r2SCAN meta-GGA gives the 99Ru Mössbauer parameters of orthorhombic ScRuCuIn in Pmmm, #47 an isomer shift against Ru metal (Ru) of -0.41 mm/s, a quadrupole coupling (Ru) of 0.81 mm/s, a field gradient Vzz (Ru) of 10.4 ×10²¹ V/m² and a field gradient's asymmetry (Ru) of 0.46. r2SCAN meta-GGA gives the 99Ru Mössbauer parameters of rhombohedral CaLa2Ru in R3m, #160 an isomer shift against Ru metal (Ru) of 0.33 mm/s, a quadrupole coupling (Ru) of -0.19 mm/s, a field gradient Vzz (Ru) of -2.46 ×10²¹ V/m² and a field gradient's asymmetry (Ru) of 0.00. r2SCAN+rVV10 predicts that the 99Ru Mössbauer parameters of monoclinic Na2CaRuCl8 in P2/m, #10 has an isomer shift against Ru metal (Ru) of -0.41 mm/s, a quadrupole coupling (Ru) of 1.41 mm/s, a field gradient Vzz (Ru) of 18.2 ×10²¹ V/m² and a field gradient's asymmetry (Ru) of 0.06. r2SCAN meta-GGA gives the 99Ru Mössbauer parameters of orthorhombic Nb12RuSn3 in Pmmm, #47 an isomer shift against Ru metal (Ru) of 0.14 mm/s, a quadrupole coupling (Ru) of -0.09 mm/s, a field gradient Vzz (Ru) of -1.13 ×10²¹ V/m² and a field gradient's asymmetry (Ru) of 0.09. r2SCAN+rVV10 predicts that the 99Ru Mössbauer spectrum of RuBrF3 in Cmmm has an isomer shift against Ru metal (Ru) of -0.32 mm/s, a quadrupole coupling (Ru) of 0.22 mm/s, a field gradient Vzz (Ru) of 2.84 ×10²¹ V/m² and a field gradient's asymmetry (Ru) of 0.32. r2SCAN meta-GGA gives the 99Ru Mössbauer spectrum of Ba2Pt3RuO12 in R-3m an isomer shift against Ru metal (Ru) of 0.31 mm/s, a quadrupole coupling (Ru) of -0.24 mm/s, a field gradient Vzz (Ru) of -3.04 ×10²¹ V/m² and a field gradient's asymmetry (Ru) of 0.03. r2SCAN meta-GGA gives the 99Ru Mössbauer parameters of monoclinic ScRuAl2 in P21/m, #11 an isomer shift against Ru metal (Ru) of -0.17 mm/s, a quadrupole coupling (Ru) of -0.45 mm/s, a field gradient Vzz (Ru) of -5.78 ×10²¹ V/m² and a field gradient's asymmetry (Ru) of 0.39. r2SCAN meta-GGA gives the 99Ru Mössbauer parameters of tetragonal Ta3Ru4Ga in P4/mmm, #123 an isomer shift against Ru metal (Ru) of -0.17 mm/s, a quadrupole coupling (Ru) of 0.16 mm/s, a field gradient Vzz (Ru) of 2.02 ×10²¹ V/m² and a field gradient's asymmetry (Ru) of 0.15. r2SCAN meta-GGA predicts that the 99Ru Mössbauer parameters of monoclinic Ca2RuF8 in C2/m, #12 has an isomer shift against Ru metal (Ru) of -0.33 mm/s, a quadrupole coupling (Ru) of 1.21 mm/s, a field gradient Vzz (Ru) of 15.6 ×10²¹ V/m² and a field gradient's asymmetry (Ru) of 0.06. r2SCAN meta-GGA gives the 99Ru Mössbauer parameters of cubic double perovskite Ba2GdRuO6 an isomer shift against Ru metal (Ru) of 0.09 mm/s, a quadrupole coupling (Ru) of 0.00 mm/s, a field gradient Vzz (Ru) of 0.055 ×10²¹ V/m² and a field gradient's asymmetry (Ru) of 0.00. r2SCAN meta-GGA predicts that the 99Ru Mössbauer parameters of orthorhombic Y2MgRu in Pnma, #62 has an isomer shift against Ru metal (Ru) of 0.30 mm/s, a quadrupole coupling (Ru) of -0.60 mm/s, a field gradient Vzz (Ru) of -7.80 ×10²¹ V/m² and a field gradient's asymmetry (Ru) of 0.03. r2SCAN meta-GGA gives the 99Ru Mössbauer spectrum of ScRuP in Pnma an isomer shift against Ru metal (Ru) of -0.36 mm/s, a quadrupole coupling (Ru) of 0.45 mm/s, a field gradient Vzz (Ru) of 5.87 ×10²¹ V/m² and a field gradient's asymmetry (Ru) of 0.27. r2SCAN meta-GGA predicts that the 99Ru Mössbauer spectrum of Th2MgRuTl in P21/m has an isomer shift against Ru metal (Ru) of 0.23 mm/s, a quadrupole coupling (Ru) of -1.41 mm/s, a field gradient Vzz (Ru) of -18.2 ×10²¹ V/m² and a field gradient's asymmetry (Ru) of 0.32. r2SCAN meta-GGA gives the 99Ru Mössbauer spectrum of RuIr3O8 in Immm an isomer shift against Ru metal (Ru) of -0.29 mm/s, a quadrupole coupling (Ru) of 0.90 mm/s, a field gradient Vzz (Ru) of 11.6 ×10²¹ V/m² and a field gradient's asymmetry (Ru) of 0.90. r2SCAN meta-GGA predicts that the 99Ru Mössbauer parameters of tetragonal TbRu2Si2 in I4/mmm, #139 has an isomer shift against Ru metal (Ru) of -0.29 mm/s, a quadrupole coupling (Ru) of 0.47 mm/s, a field gradient Vzz (Ru) of 6.10 ×10²¹ V/m² and a field gradient's asymmetry (Ru) of 0.00. r2SCAN meta-GGA predicts that the 99Ru Mössbauer parameters of hexagonal CaRu2Ga3 in P6/mmm, #191 has an isomer shift against Ru metal (Ru) of -0.53 mm/s, a quadrupole coupling (Ru) of -0.11 mm/s, a field gradient Vzz (Ru) of -1.37 ×10²¹ V/m² and a field gradient's asymmetry (Ru) of 0.00.